DFT results

Q: What does r²SCAN give for Rh₃SnB [Pm3̄m]?
A: The E_f is -0.4 eV/atom.

Q: What does r2SCAN+rVV10 give for the TlHClF (310) surface [Ima2]?
A: The surface energy per unit area is 0.2 J/m².

Q: What does r2SCAN+U give for La₂NiZrO₆ [P2₁/c]?
A: The bulk modulus is 159 GPa.

Q: What does r²SCAN give for ScPt2In2 [P-3m1]?
A: The modulus of elasticity in shear is 50 GPa and the Young modulus is 133 GPa.